First-principles data

At the PBE level, a sheet of MoTe2 shows a computed smallest direct gap of 1.078 eV.

At the LDA level, Zn2HfGeO6 (space group R3) shows an effective mass of electrons of 0.31 m_e.